Compound; System; Theory; Remark; Result
amorphous SiO2 with 4.1 OH per nm²; gain peak (mostly the O-H stretch of OH bonded to Hf) in the infrared difference spectrum (after less before, reacting groups only, field normal to the surface, 20 cm-1 line width) of the step (O)2Hf(NEtMe)2* + H2O → (O)2Hf(NEtMe)(OH)* + HNEtMe (earlier: Hf(NEtMe)4 binds at O-H and loses NEtMe as HNEtMe, then the grafted group loses NEtMe as HNEtMe to another O-H), 1.5 nm² cell; r²SCAN+rVV10; "such values missed their lab check in r2SCAN+rVV10; one small patch, and a learned potential made the glass; the product may have lower forms"; harmonic vibrational wavenumber ν̃ 3909 cm^-1
amorphous InGaZnO4 with 6.9 OH/nm²; band of the Ga-O stretch of O bonded to Ga and W (one mode per cell) at the reacting site before the step O-H* + O-WF5* → (O)2WF4* + HF (earlier: WF6 binds at O-H and loses F as HF), 1.2 nm² surface cell; r²SCAN+rVV10; "such values missed their lab check in r2SCAN+rVV10; one small patch, and a learned potential made the glass; less sure, as it couples to atoms that were held"; harmonic vibrational wavenumber ν̃ 457 cm^-1
α-gallium nitride; iron incorporated on the gallium sublattice complexed with boron incorporated on the gallium sublattice (Fe_Ga–B_Ga), charge 0, C1 symmetry, local vibrational mode: the highest of 7; RPBE at r²SCAN's lattice; may lie within the host's longitudinal optical band; ω_harm 757 cm^-1
m-hafnium oxide; sulfur incorporated on the oxygen sublattice complexed with barium incorporated on the hafnium sublattice (S_O–Ba_Hf), charge +4, at a 3-fold site of O, C1 symmetry, local vibrational mode: the highest of 3, mainly a stretch of O-S; r2SCAN meta-GGA; its lab check passed, but had no case like this; "ω_harm 945 cm^-1; harmonic vibrational wavenumber after ³²S → ³⁴S isotopic substitution at the S atom of the defect 935 cm^-1; harmonic wavenumber after ¹⁶O → ¹⁸O isotopic substitution of one oxygen atom 1.54 Å from the defect's sulfur 914 cm^-1"